Calculated properties

compound, space group, method, result, experimental value
YFe, Pnma, r2SCAN, worst-axis ρ0λ 80.5 ×10⁻¹⁶ Ω m², -
MgHfSn2, R-3m, r2SCAN, magnitude of e²qQ/h at the Hf site 779 MHz; highest Hf NQR frequency 167 MHz; Vzz(Sn) -22.7 ×10²¹ V/m²; EFG asymmetry (Sn) 0.00, -
MgMn5O7F, R3m, HSE06, largest sphere-integrated Mn moment magnitude 4.24 μB; largest sphere-integrated O moment magnitude 0.21 μB, -
C14H16N2O, P-1, r²SCAN+rVV10, mean atomic volume 8.6 Å³/atom, -
Sr2La2O5, Cmce, r2SCAN, stiffness matrix element C11 227 GPa; stiffness matrix element C12 59.6 GPa; stiffness matrix element C13 63.4 GPa; stiffness matrix element C22 181 GPa; stiffness matrix element C23 75.8 GPa; stiffness matrix element C33 182 GPa, -
divanadium pentoxide, C2/m, r²SCAN+rVV10, bulk modulus K 78 GPa, V2O5 (Pmmn): bulk modulus = 50 GPa
Ca2AuGe, P21/m, r2SCAN, E_f -0.75 eV atom⁻¹, -
C9H10AgNO3, P2_1, r²SCAN+rVV10, mean Bader charge on silver atoms 0.57 e; mean Bader charge on carbon atoms 0.26 e; mean Bader charge on oxygen atoms -1.25 e; mean Bader charge on nitrogen atoms -1.11 e; mean Bader charge on hydrogen atoms 0.20 e, -
Fe2Rh5Ir5, P-1, r2SCAN, "Drude plasma frequency 3.08 eV; r.m.s. Fermi speed 2.26 ×10⁵ m/s; electrical resistivity times electron MFP 12.8 ×10⁻¹⁶ Ω m²; min. plasma freq. 2.64 eV; ωp,max 3.39 eV; product of resistivity and electron mean free path along the most favourable axis 11.0 ×10⁻¹⁶ Ω m²", -
ScZrFeGe2, C2/m, r2SCAN, E_f -0.68 eV atom⁻¹, -
Mg2Ni2Ga, C2/c, r2SCAN, density of electronic states at εF 0.33 per eV per atom, -
LaH2I, R-3m, r²SCAN+rVV10, m*_DOS (electrons) 4.9 mₑ; CB effective density of states at 300 K 2.7e+20 cm^-3; spacing of the two lowest CBs 0.81 eV; mh* 1.3 mₑ; valence band DOS mass 2.0 mₑ; Nv at 300 K 7.2e+19 cm^-3, -
LaMnAl4, Cmcm, r2SCAN, avg. Bader vol. (La) 22.4 Å^3; avg. Bader vol. (Mn) 21.9 Å^3; avg. Bader vol. (Al) 18.2 Å^3, -
Ba4La3YTe8, R-3m, r²SCAN+rVV10, interband part of Im ε(ω) at a photon energy of 0.5 eV 6.5; interband part of Im ε(ω) at a photon energy of 0.75 eV 2.4; interband part of Im ε(ω) at a photon energy of 1 eV 1.1; interband part of Im ε(ω) at a photon energy of 1.25 eV 1.4; interband part of Im ε(ω) at a photon energy of 1.5 eV 1.9; interband part of Im ε(ω) at a photon energy of 2 eV 1.3, -
NiTiAsO6, P-31c, r²SCAN+U, mean atomic volume 10.1 Å³/atom, -
Y8GeP3Te3, R-3m, r²SCAN+rVV10, reflectivity for light of wavelength 450 nm 30 %; reflectivity for light of wavelength 550 nm 27 %; reflectivity for light of wavelength 633 nm 28 %; reflectivity for light of wavelength 650 nm 27 %, -